* α-AlF3 (R-3c), interstitial Mn: DFT-r2SCAN Bader charge of the Mn atom in charge state +2 1.66 e, Bader charge of the Mn atom in charge state +1 0.98 e
* Ru(CO) adsorbed on the Al/Ru-terminated RuAl(110) surface: rev-vdW-DF2 (remark: some starts fell apart, so it may be short-lived) C–O bond length in the adsorbate 1.25 angstrom
* C3H3N2⁻ binding to [Ir(H2O)6]³⁺ in water (giving [Ir(C3H4N2)(OH)(H2O)4]²⁺ + H2O), ligand, in any protonation state: pyrazole: ωB97M-V/SMD//B3LYP-D4 with 12 explicit outer waters (remark: this method missed its lab check; the method's mean absolute error on like measurements is 2.5 log units; a structure keeps a stray imaginary mode) log stability constant (log₁₀ K) at 25 °C 21.0, standard Gibbs free energy of reaction at 25 °C -120.1 kJ/mol
* adsorbate-free Ru(0001), band of the skeletal bend at C bonded to O, two Ru and W (mixed with the skeletal bend at C bonded to O and W; skeletal bend at W bonded to five C and four Ru; the highest in wavenumber of 3 such; one mode per cell) at the reacting site before the step W(CO)5* → W(CO)4* + CO* (earlier: W(CO)6 dissociates at its bond to CO), computational cell 1.0 nm² in area: r2SCAN+rVV10 (remark: such values missed their lab check in r2SCAN+rVV10) ν̃_harm 528 cm^-1
* amorphous In-Ga-Zn-O (In:Ga:Zn = 4:2:3), In atom (bonded to 5 O; 3.64 Å from the defect) at an O vacancy holding two H (charge 0; as two H on metals; the missing O was bonded to 1 In, 1 Ga and 2 Zn; nearest metals Ga at 1.6 Å, Zn at 1.9 Å, In at 2.5 Å, Zn at 2.7 Å and Zn at 3.4 Å): LAK on r2SCAN geometries (remark: such values missed their lab check, which had only other elements; a learned potential made the glass) ¹¹⁵In C_Q 226 MHz
* α-cristobalite SiO2(101) with 4.9 single silanols per nm², band of the rock of CH2 bonded to two C (the highest in wavenumber of 5 such; one mode per cell) at the reacting site after the step O-H* + Ir(EtCp)(cod) → O-Ir(cod)* + EtCpH (cod = 1,5-cyclooctadiene), 1.6 nm² cell: DFT-PBEsol (remark: such values missed their lab check in r2SCAN+rVV10; another conformer than in r2SCAN+rVV10; the product may have lower forms) ν̃_harm 1048 cm^-1
* clean m-HfO2(001), C atom (in C4H10AlO; bonded to H, O and 2 C) of reacted AlMe2(OiPr) (split into C4H10AlO (on Hf and O) and CH3 (on Hf)), adsorbed at a surface density of 0.95 × 10¹⁴ per cm²: HSE06 ΔSCF on r2SCAN+rVV10 geometries (remark: its lab check passed, but had no case like this; the surface is metastable, as it has a lower form; other products may be lower) binding energy Eb of the carbon 1s level with respect to the vacuum level of the surface without adsorbates (calibrated to one measured line) 292.04 eV
* amorphous Ga2O3, O atom (bonded to 2 Ga; to 3 Ga without the defect; 3.18 Å from the defect) at interstitial H (charge -1; as a hydroxyl; nearest metals Ga at 2.5 Å, Ga at 2.5 Å, Ga at 2.7 Å, Ga at 2.9 Å and Ga at 3.1 Å): DFT-r2SCAN (remark: not checked against measurements; a learned potential made the glass; metals trap two of the electrons; without the cell's charged background, about 0.2 eV higher per unit of positive charge; with the core hole its sign may differ) initial-state oxygen 1s core-electron binding energy minus its mean value in the film without defects -0.35 eV, change in the atom's initial-state O 1s binding energy on introducing the defect -0.04 eV